crystal  method  remark  result
the reaction Ti(CH3)Cl3* → Ti(CH3)Cl2* + Cl* on Si-terminated C54-TiSi2(111)  rev-vdW-DF2  -  length of the breaking Ti-Cl bond in the transition state 3.34 angstrom; absolute value of the transition-state imaginary frequency, frozen slab 71 1/cm; q_Bader(ads) at the TS -0.78 e; zero-point vibrational energy correction to the forward reaction barrier -0.03 eV
step in which adsorbed TiCl4 and adsorbed H react to give adsorbed TiCl3 and adsorbed HCl on N/Ti-terminated TiN(100)  rev-vdW-DF2  the saddle is only one stage's, and another may be higher; freeing the products takes more than this barrier; DFT didn't follow the whole path; a reactant or product has no intact minimum  length of the breaking Ti-Cl bond in the transition state 3.81 angstrom; d_TS(Cl-H), forming bond 1.33 angstrom; absolute value of the transition-state imaginary frequency, frozen slab 43 1/cm; q_Bader(ads) at the TS -0.48 e; zero-point vibrational energy correction to the forward reaction barrier 0.02 eV